## Zr$_{4}$CN$_{3}$ (space group Cmmm)
DFT-PBEsol results
mean density of states in a window of roughly ±0.2 eV centred on E$_{F}$: 0.270 states/eV per atom

## 1T-NbSe2 (space group P-3m1)
r²SCAN+rVV10 results
mean density of states in a window of roughly ±0.2 eV centred on E$_{F}$: 0.595 states/eV per atom
average v$_{F}$: 4.573 10⁵ m/s

## ScAlB$_{2}$N$_{4}$ (space group P3m1)
DFT (LDA) results
mean density of states in a window of roughly ±0.2 eV centred on E$_{F}$: 0.440 states/eV per atom

## Mo$_{2}$S$_{3}$Se (space group P3m1)
rVV10 results
mean density of states in a window of roughly ±0.2 eV centred on E$_{F}$: 0.438 states/eV per atom

## 1T-platinum diselenide (space group P$\bar{3}$m1)
DFT (LDA) results
mean density of states in a window of roughly ±0.2 eV centred on E$_{F}$: 0.249 states/eV per atom

## Mo$_{2}$N (dimolybdenum nitride) (space group R$\bar{3}$m)
DFT-PBEsol results
mean density of states in a window of roughly ±0.2 eV centred on E$_{F}$: 0.575 states/eV per atom
average v$_{F}$: 4.029 10⁵ m/s

## VS2 (space group P-3m1)
PBE+D3(BJ) results
mean density of states in a window of roughly ±0.2 eV centred on E$_{F}$: 0.681 states/eV per atom
average v$_{F}$: 3.418 10⁵ m/s
ħω_p (directional average): 3.929 eV
ω$_{p}$ (basal plane): 4.413 eV
Drude plasma frequency for light polarized along c: 2.715 eV
orientation-averaged ρλ product: 12.19 10⁻¹⁶ Ω m²

## HfNbTi2Si4 (space group Pmmm), +1.5% biaxial strain in the (100) plane
DFT-PBE results
mean density of states in a window of roughly ±0.2 eV centred on E$_{F}$: 0.562 states/eV per atom

## FeNiS$_{4}$ (space group P2/m)
DFT-PBE results
mean density of states in a window of roughly ±0.2 eV centred on E$_{F}$: 0.556 states/eV per atom

## RuNiAl$_{4}$ (space group I4/mmm)
DFT-PBEsol results
mean density of states in a window of roughly ±0.2 eV centred on E$_{F}$: 0.467 states/eV per atom

## AuAgSn$_{3}$ (space group C2), [100] axis strained uniaxially by +1.5%
DFT-r2SCAN results
mean density of states in a window of roughly ±0.2 eV centred on E$_{F}$: 0.352 states/eV per atom
strain energy: 0.661 meV atom⁻¹
σ$_{uniaxial}$ (tensile > 0): 0.651 GPa

## β-Bi$_{2}$Pd, +1.2% (001) biaxial strain
DFT-PBEsol results
mean density of states in a window of roughly ±0.2 eV centred on E$_{F}$: 0.395 states/eV per atom
average v$_{F}$: 8.840 10⁵ m/s

## ZnAl (space group Cmmm)
optB86b-vdW results
mean density of states in a window of roughly ±0.2 eV centred on E$_{F}$: 0.372 states/eV per atom
average v$_{F}$: 13.29 10⁵ m/s

## Nb4VC5 (space group R-3m), +2% biaxial strain in the (11-20) plane, other dimensions held
DFT-r2SCAN results
mean density of states in a window of roughly ±0.2 eV centred on E$_{F}$: 0.424 states/eV per atom

## NiSi$_{2}$ (nickel disilicide) (space group Fm$\bar{3}$m), [001] axis strained uniaxially by -3%
RPBE results
mean density of states in a window of roughly ±0.2 eV centred on E$_{F}$: 0.301 states/eV per atom
average v$_{F}$: 6.696 10⁵ m/s
strain energy: 2.090 meV atom⁻¹
σ$_{uniaxial}$ (tensile > 0): -1.955 GPa

## PbSb (space group P-6m2), on the lattice of PbBi
DFT-PBE results
mean density of states in a window of roughly ±0.2 eV centred on E$_{F}$: 0.626 states/eV per atom
average v$_{F}$: 9.930 10⁵ m/s